Calculations on Na2LaBiSe4 (space group P2/m) with HSE06 yield an energy of formation of -1.37 eV per atom. Calculations on copper aluminum iodide (CuAlI4) (space group I-4) with LDA+U yield a mean electron mass of 0.35 electron masses.